rev-vdW-DF2//r2SCAN+rVV10 run on NH2/NH-terminated amorphous Si3N4 (4.3 NH2/nm², 4.3 NH/nm²), reaction N-H* + Ru(EtCp)(NC4H4) → N-Ru(NC4H4)* + EtCpH (Ru(EtCp)(NC4H4) = (ethylcyclopentadienyl)(pyrrolyl)ruthenium), 1.16 nm² cell (remark: r2SCAN+rVV10 missed its lab check on barriers; its edge-sharing tetrahedra may be unusually reactive; one patch of a glass that a learned potential made; the slab has a lower form) finished: activation energy from the adsorbed state = 1.92 eV, transition-state energy relative to the separated reactants = 1.06 eV
rev-vdW-DF2//r2SCAN+rVV10 run on amorphous SiO2 with 4.1 OH per nm², etch step (*O)3Si(OH) + H2O(g) → (*O)2Si(OH)2 + *OH (H2O breaking the Si-O back bond, with a neighbouring group of the surface as the proton's relay), at the Si that starts bonded to O at 1.59, O at 1.62, O at 1.64 and O at 1.65 Å, whose 1.65 Å bond breaks, 1.45 nm² cell (remark: r2SCAN+rVV10 missed its lab check on barriers; a higher saddle may lie on the way; one patch of a glass that a learned potential made; one site of one small amorphous model; the surface is metastable, as it has a lower form) finished: activation barrier relative to the adsorbed reactants = 1.39 eV, transition-state energy relative to the separated reactants = 0.73 eV, E_a (reverse) = 1.48 eV
rev-vdW-DF2//r2SCAN+rVV10 run on Cl-terminated Si(110), reaction SiH3(g) + Cl* → SiH3Cl(g) (abstraction by a radical) at a surface Si atom, 1.25 nm² cell (remark: r2SCAN+rVV10 missed its lab check on barriers; a barrierless path may exist; includes the strain of a crowded layer) finished: activation barrier relative to the adsorbed state = -0.02 eV, transition-state energy relative to the separated reactants = -0.20 eV, ΔE‡_rev (adsorbed products) = 1.18 eV, max(E_j − E_i) over all states i and later states j of the reaction path, including the desorbed state = 0.29 eV
HSE06-D3(BJ)//r2SCAN+rVV10 run on Si0.5Ge0.5(100)(2×1)-H with all dimer atoms singly H-terminated, reaction Si-H* + SiH2Cl2 → Si-SiH2Cl* + HCl (ligand exchange on a hydrogen-ended surface), 1.22 nm² cell (remark: not checked against measurements; one random arrangement of the alloy) finished: activation barrier relative to the adsorbed state = 1.84 eV, transition-state energy relative to the separated reactants = 1.41 eV, ΔE‡_rev (adsorbed products) = 1.21 eV, max(E_j − E_i) over all states i and later states j of the reaction path, including the desorbed state = 1.84 eV